Calculated properties

Calculations on adsorbed O atom on the bare (111) surface of copper (1.14 adsorbates per nm²) with RPBE yield a length of the shortest adsorbate-to-surface O-Cu bond of 1.91 Å.